## (110) orthorhombic Nb2RhGa surface [Pmmm], 11.6 Å film
WC results
electronic density of states near the Fermi level (within about 0.2 eV): 0.725 states/eV per atom

## CrSi2 [I4/mmm], (110) surface, 8.7 Å film
r²SCAN results
remark: doubtful
electronic density of states near the Fermi level (within about 0.2 eV): 0.630 states/eV per atom

## FeN, (110) film, about 9 Å thick, with Ni for the outermost Fe
revPBE results
electronic density of states near the Fermi level (within about 0.2 eV): 0.701 states/eV per atom

## (110) cubic TiNbRu2 surface [Fm-3m], 8.7 Å film
PBEsol results
electronic density of states near the Fermi level (within about 0.2 eV): 0.717 states/eV per atom

## (100) orthorhombic Ni3Sn surface [Pmmn], 4.2 Å film
LDA results
electronic density of states near the Fermi level (within about 0.2 eV): 1.436 states/eV per atom

## rock-salt TiC [Fm-3m], (001) surface, 17.2 Å film
r²SCAN results
electronic density of states near the Fermi level (within about 0.2 eV): 0.112 states/eV per atom

## CoNiSi4, film with its surfaces parallel to the (100) planes, about 8 Å thick ({110} on the underlying cubic axes), with Ru for the outermost Co
LDA results
electronic density of states near the Fermi level (within about 0.2 eV): 0.452 states/eV per atom

## (0001) rhombohedral Nb2WMo2 surface [R-3m], 4.6 Å film
r²SCAN results
electronic density of states near the Fermi level (within about 0.2 eV): 1.076 states/eV per atom